Calculated properties

1. Co₂CrNi (P4/mmm): DFT-r2SCAN wavelength at the reflectance minimum 400 nm, reflectivity at the bottom of the spectral dip 64 %
2. H₅ScSr (C2/c): DFT-r2SCAN CBM effective mass 1.90 mₑ